With harmonic transition-state theory on optB88-vdW//rev-vdW-DF2, we obtain for the reaction Rh(EtCp)(cod)* + H* → Rh(cod)* + EtCpH* on Rh(111) precovered with 10.2 H per nm² (1.57 nm² cell, EtCpH: 1-ethylcyclopentadiene, cod: 1,5-cyclooctadiene) (remark: the same calculation in rev-vdW-DF2 missed its lab check on clean surfaces' barriers; the barrier may be too high, as the path starts above the reactants' lowest state; the path may rise further; a lower path may have been missed; only an estimate, as no saddle converged; may be too fast, as any rise to the separated fragments isn't counted) a log10 of the forward rate constant in s⁻¹ at 200 °C, per site at unit coverages of -1.0, a log10 of the forward rate constant in s⁻¹ at 300 °C, per site at unit coverages of 1.4 and a log10 of the forward rate constant in s⁻¹ at 400 °C, per site at unit coverages of 3.1.
With harmonic transition-state theory on RPBE//rev-vdW-DF2, we obtain for the reaction Al(CH3CH(CH2)CH3)3Cl* + NiCl* → Al(CH3CH(CH2)CH3)2Cl* + Ni(CH3CH(CH2)CH3)Cl* on Al-terminated NiAl(100) a log10 of the forward rate constant in s⁻¹ at 200 °C, per site at unit coverages of 4.5, a log10 of the forward rate constant in s⁻¹ at 300 °C, per site at unit coverages of 6.0, a log10 of the forward rate constant in s⁻¹ at 400 °C, per site at unit coverages of 7.0 and a log10 k_b (s⁻¹ per site, unit coverages) at 300 °C of -0.2.
Calculations on the loss of one H atom from adsorbed Ir(CH2CHCH2)(CO)3 to the Ir(111) surface, leaving Ir(CH2CHCH)(CO)3* and H*, at an oxygen precoverage of 7.4 atoms per nm² (slab area 1.61 × 10⁻¹⁴ cm² per cell) with harmonic transition-state theory on rev-vdW-DF2 (remark: this method missed its lab check on clean surfaces' barriers; a ligand is bound by another atom than usual; an adsorbed state may be short-lived; the barrier may be far too high, as the path may not begin at the reactant's lowest pose; may be too fast, as any rise to the separated fragments isn't counted) yield a log10 k_fwd (s⁻¹) at 200 °C of 0.6, a log10 k_fwd (s⁻¹) at 300 °C of 2.8 and a log10 k_fwd (s⁻¹) at 400 °C of 4.4.
With harmonic transition-state theory on optB88-vdW//rev-vdW-DF2, we obtain for dissociation of adsorbed Si2H6 into 2 adsorbed SiH3 on Ru(10-15) at a Si precoverage of 5.9 nm⁻² (slab area 1.35 × 10⁻¹⁴ cm² per cell) (remark: the same calculation in rev-vdW-DF2 missed its lab check on clean surfaces' barriers; an adsorbate has partly split; an adsorbed state may be short-lived; it may split as it lands) a log10 k_fwd (s⁻¹) at 200 °C of 9.9, a log10 k_fwd (s⁻¹) at 300 °C of 10.4 and a log10 k_fwd (s⁻¹) at 400 °C of 10.7.
With harmonic transition-state theory on RPBE//rev-vdW-DF2, we obtain for the reaction MoCp2Cl2* → Mo(cyclo[CCHCHCHCH])CpCl2* + H* on Mo(110) precovered with 11.4 O per nm² (1.75 nm² cell) (remark: the layer has a lower arrangement that the search missed; the layer rearranges into a higher form than its reference, and a lower one may exist; may be too fast, as any rise to the separated fragments isn't counted) a log10 k_fwd (s⁻¹) at 200 °C of -6.1, a log10 k_fwd (s⁻¹) at 300 °C of -2.9 and a log10 k_fwd (s⁻¹) at 400 °C of -0.6.
With harmonic transition-state theory on r2SCAN+rVV10//rev-vdW-DF2, we obtain for the reaction Ru(chd)(CO)3* → Ru(CO)3* + chd* on Al-terminated RuAl(100) precovered with 16.1 H per nm² (1.61 nm² cell, chd: 1,3-cyclohexadiene) (remark: the same calculation in rev-vdW-DF2 missed its lab check on clean surfaces' barriers; a lower path may have been missed; only an estimate, as no saddle converged; may be too fast, as any rise to the separated fragments isn't counted) a log10 k_fwd (s⁻¹) at 200 °C of 0.4, a log10 k_fwd (s⁻¹) at 300 °C of 2.9, a log10 k_fwd (s⁻¹) at 400 °C of 4.6 and a base-10 logarithm of the reaction probability per incident gas molecule at 300 °C, if not blocked by the layer of -0.1.
Calculations on CH3CHNCH3* dissociating to CH3CNCH3* + H* on Al/Cu-terminated θ-CuAl2(101) with harmonic transition-state theory on rev-vdW-DF2 (remark: this method missed its lab check on barriers) yield a log10 k_fwd (s⁻¹) at 200 °C of 5.9, a log10 k_fwd (s⁻¹) at 300 °C of 7.3, a log10 k_fwd (s⁻¹) at 400 °C of 8.3, a log10 k_b (s⁻¹ per site, unit coverages) at 300 °C of 6.8 and a base-10 logarithm of the reactive sticking coefficient at 300 °C of -0.2.
Calculations on the reaction Zr(cyclo[C(CH2)CHCHCHCH])(MeCp)* → Zr(MeCp)* + cyclo[C(CH2)CHCHCHCH]* on Al-terminated D023-ZrAl3(110) with harmonic transition-state theory on optB88-vdW//rev-vdW-DF2 (remark: the same calculation in rev-vdW-DF2 missed its lab check on barriers; only an estimate, as no saddle converged) yield a log10 k_fwd (s⁻¹) at 200 °C of 5.9, a log10 k_fwd (s⁻¹) at 300 °C of 7.3, a log10 k_fwd (s⁻¹) at 400 °C of 8.2 and a log10 k_b (s⁻¹ per site, unit coverages) at 300 °C of 1.2.
With harmonic transition-state theory on RPBE//rev-vdW-DF2, we obtain for I loss from adsorbed SiH2I2 to give SiH2I* and I* on Ni/Si-terminated NiSi(111) with 7.8 atoms/nm² of predeposited Ni (slab area 1.16 × 10⁻¹⁴ cm² per cell) (remark: the surface itself rearranges; an adsorbate has partly split; an adsorbed state may be short-lived; it may split as it lands; the path may rise further; only an estimate, as no saddle converged; further bonds break past the saddle) a log10 k_fwd (s⁻¹) at 200 °C of 12.0, a log10 k_fwd (s⁻¹) at 300 °C of 12.1 and a log10 k_fwd (s⁻¹) at 400 °C of 12.1.